Simulation summary

* Mg3FeO4 in Cmmm: DFT (PBEsol) (remark: not the ground state) formation energy -2.24 eV per atom
* Li2CAs2 in #139: DFT (PBEsol) (remark: doubtful) mean electronic relative permittivity 12.58, long-wavelength refractive index (mean over directions) 3.547
* V6Cu3Ag in #38, biaxial ε∥ = -2%, (100) plane: DFT (r2SCAN) longest distance from Ag to its first shell of neighbours 3.035 Å, strain normal to the (100) plane 1.523 %
* H4ZnO2F2 in #12: vdW-DF volume 9.0 Å³ per atom
* CsErCdTe3 in #63, +0.75% [001] uniaxial strain: DFT (r2SCAN) largest spin moment on one atom 2.841 μB
* La2Co4GeSb3 in #115: mBEEF formation energy -0.62 eV per atom
* RuIr3 in #221: HSE03 density of states within about 0.2 eV of the Fermi level 0.691 states/eV per atom, mean Fermi velocity 8.220 10⁵ m/s
* OsN3O3Br in #186: PET-MAD-S 1.6+D3(BJ) (machine-learned potential) (remark: without LO-TO splitting) highest zone-center phonon frequency 1880 cm⁻¹
* RbNaPb2Sb2 in P3m1: DFT (PBEsol) volume 35.7 Å³ per atom
* ZnTiBr6 in #148: PET-MAD-S 1.6 (machine-learned potential) formation energy -1.25 eV per atom
* SrCoS2 in #129: DFT (PBEsol) volume 18.6 Å³ per atom
* AlSnO3 in P-31m: DFT (PBEsol) bulk modulus 109 GPa
* SrSn3Ti4O12 in #38, -1% [010] uniaxial strain: GLLB-SC calculated band gap 2.34 eV
* Ti2Cl3Br3 in #38, biaxial ε∥ = -1.5%, (010) plane: rev-vdW-DF2 density of states within about 0.2 eV of the Fermi level 0.724 states/eV per atom, energy relative to the unstrained cell 2.811 meV/atom, mean in-plane stress, positive in tension -0.872 GPa
* GaAlN2 in Cm, -1.6% biaxial strain in the (001) plane: DFT (r2SCAN) hole mass (harmonic mean over directions) 0.637 m_e, energy relative to the unstrained cell 7.482 meV/atom, mean in-plane stress, positive in tension -6.729 GPa
* In2Ga2PSb3 in P3m1, -2.4% biaxial strain in the (0001) plane: optPBE-vdW volume 30.1 Å³ per atom
* Sc2CdS4 in Fd-3m: DFT (LDA) hole mass (harmonic mean over directions) 0.382 m_e
* Ca3Mo2O7 in #139, lattice fixed to that of Ca3Mn2O7: hybrid DFT (HSE06) calculated band gap 0.00 eV
* Cd2SeTe in #156, shear strain of +1.5% between the [0001] and [11-20] directions: hybrid DFT (HSE06) calculated band gap 1.04 eV
* CsLaPbF6 in #159, P3-type order, 100% pairs of dissimilar atoms: PET-MAD-S 1.6 (machine-learned potential) formation energy -3.51 eV per atom
* AgBi3O6 in #10, lattice fixed to that of CuBi3O6: DFT (r2SCAN) mean distance to the nearest neighbour 2.127 Å, mean distance from the Ag site to its 4 nearest neighbours 1.986 Å
* LuV2 in #191: SevenNet-l3i5 (machine-learned potential) formation energy 0.43 eV per atom
* NpCo2 in #227: PBEsol+SOC density of states within about 0.2 eV of the Fermi level 2.388 states/eV per atom
* Co2Pd2Fe in #107: hybrid DFT (HSE06) calculated band gap 0.00 eV